{"formula": "As on the Si site at the coincidence interface between B20 CoSi(001) and N-terminated TiN(111)", "case": "one solute atom per 1.15 nm², matched at 6:15 surface cells, rotated by 0°, TiN strained by 1.5% and -2.4%", "xc": "r2SCAN", "remark": "not checked against measurements; an idealized interface, with no sites tried inside the TiN; r2SCAN probably overstates its magnetism; may not be fully relaxed; the host has moments that may be an artifact; the interface was relaxed in a higher electronic state", "energy change on moving the solute from a substitutional site in bulk CoSi to the most stable segregation site [eV]": -0.68}